crystal & symmetry & case & expt. & functional & result \\
\hline
Ti5Ge3 & P63/mcm & -3% biaxial strain in the (11-20) plane & unstrained Ti5Ge3 (Mn5Si3 type, P63/mcm): a = 7.537, c = 5.223 Å (X-ray diffraction) & DFT-PBEsol & a-axis length 7.374 Å; unit-cell parameter c 4.993 Å; volumetric mass density 6.303 g/cm³; average nearest-neighbor distance 2.527 Å; minimum first-shell coordination distance d_min of Ge 2.514 Å; first-shell Ge bond distance (max.) 3.043 Å \\
WTe2 & - & sheet & - & DFT (LDA) & a-axis length 3.477 Å; average nearest-neighbor distance 2.702 Å; thickness between the outermost atoms 3.615 Å \\